Within RPBE//rev-vdW-DF2, SiFI3 adsorbed on Si/Ti-terminated C54-TiSi2(131) (axes a < b < c) (remark: the same calculation in rev-vdW-DF2 missed its lab check on binding energies; an adsorbate has partly split; close to its periodic image, so may depend on the cell's size; some starts fell apart, so it may be short-lived) is found to have a harmonic free energy of adsorption at 10 Pa (200 °C) of 0.18 eV, a harmonic free energy of adsorption at 10 Pa (300 °C) of 0.44 eV and a harmonic free energy of adsorption at 10 Pa (400 °C) of 0.70 eV.
Within HSE06-D3(BJ)//r2SCAN+rVV10, the reaction N-Ti(NMe2)3* + NH3 + NH3 → N-Ti(NH2)(NMe2)2* + HNMe2 + NH3 (co-reactant's ligand exchange; following N-H* + Ti(NMe2)4 → N-Ti(NMe2)3* + HNMe2; the grafted Ti is bonded to one NH of the surface) on β-Si3N4(0001) with respective NH2 and NH surface densities of 6.0 and 6.0 nm⁻² (1.50 nm² cell) is found to have a calculated gap of the thin slab with its surface states (before the step) of 3.93 eV, a highest occupied level of the slab (before the step, relative to vacuum) of -4.83 eV, a lowest unoccupied level of the slab (before the step, relative to vacuum) of -0.89 eV, a calculated gap of the thin slab with its surface states (after the step, with any gaseous product gone) of 4.12 eV, a highest occupied level of the slab (after the step, with any gaseous product gone, relative to vacuum) of -4.89 eV and a lowest unoccupied level of the slab (after the step, with any gaseous product gone, relative to vacuum) of -0.77 eV.
Randomly distributed substitutional Ta on Al sites in ruthenium aluminide [Pm-3m] (2.8 per 100 lattice sites, or 6% of the Al sites) was studied in LDA on PBEsol geometries, where its density of states at the Fermi level equals 0.77 states/(eV atom).
Within DD-r2SCAN + one-dimensional multiphonon theory with HSE06 coupling, a hydrogen–titanium defect pair (H_i–Ti_Al) in wurtzite aluminum nitride (net spin 1 μB at charge +1 and 0 μB at charge 0, in a metastable form at charge 0) (remark: one charge is never the lowest (negative U); a lower electronic state was found; such values missed their lab check badly, and real capture can be far faster) is found to have a direct multiphonon capture cross-section at 300 K (electron capture at charge +1) of 1.9e-14 cm².